formula  space group  system  expt.  method  remark  net magnetic moment μ [μ_B/atom]
NiAs  -  (11-20) surface slab, thickness ≈ 7 Å, Cr substituted for the outermost Ni  -  PW91  -  0.7
rhombohedral NiClBr  No. 160  two-dimensional crystal, 1-layer slab  -  HSE  -  0.7
L10 MnGa(110) surface  -  13.4 Å thick film  -  GGA-PBEsol  -  1.4
rhombohedral AgCrTe<sub>2</sub>(11-20) surface  No. 160  8.2 Å thick film  -  GGA-PBE  -  0.8
NiAg  -  (110) surface slab, around 8 Å in thickness  -  GGA-PBE  -  0.2
FeCoB2  Pmc21  -  -  GGA-PBEsol  -  0.3
LaNdO3  P3m1  -  -  DFT-LDA  -  0.6
CoFe  -  (11-20) film, about 9 Å thick, with Ti for the outermost Fe  -  GGA-PBE  doubtful: the cells may differ in a second way, such as a distortion that only some of them made, so their differences needn't come from the stated change  1.5
CoAgAl  P3m1  (11-20) surface, 7.0 Å film  -  GGA-PBEsol  -  0.5
orthorhombic MnSeO<sub>3</sub>(100) surface  No. 62  12.0 Å thick film  -  HSE  not the ground state  1.0
tetragonal NbTiO<sub>4</sub>(100) surface  No. 119  5.9 Å thick film  -  GGA-PBE  -  0.0
monoclinic AgP<sub>2</sub>VSe<sub>6</sub>  No. 5  two-dimensional crystal, 1-layer slab  -  HSE03  -  0.2
Fe3Co2Ni  P4/mmm  -  -  PW91  -  2.1
MnZn4Se5  R3m  (11-20) surface, 8.2 Å film  -  r²SCAN  -  0.5
bcc Fe(001) surface  -  21.3 Å thick film  -  PBE+rVV10L  -  2.4
tetragonal Fe<sub>2</sub>CoNi(110) surface  No. 123  8.1 Å thick film  -  GGA-PBE  -  2.0
Co3B  Pnma  -  saturation moment per atom 0.84 μB (printed per 3d atom)  DFT-LDA  -  0.8
CdO  -  (001) film, about 12 Å thick, with Fe for the outermost Cd  -  revPBE  -  0.8
Fe2Co5  C2/m  (100) surface, 3.9 Å film  -  GGA-PBE  -  2.1
Ruddlesden-Popper SrNdCoO<sub>4</sub>  No. 107  -  -  GGA-PBEsol  -  0.4
CoCu2  -  (001) film, about 11 Å thick, with Ru for the outermost Cu  -  GGA-PBEsol  -  0.0
L12 Pt3Ni  Pm-3m  -  -  DFT-LDA  not the ground state  0.3
Ti3Pb  -  (0001) film, about 10 Å thick, with Sn for the outermost Pb  -  GGA-PBEsol  -  0.2
trigonal NiP<sub>2</sub>O<sub>6</sub>(11-20) surface  No. 162  9.0 Å thick film  -  LDA+U  not the ground state  0.2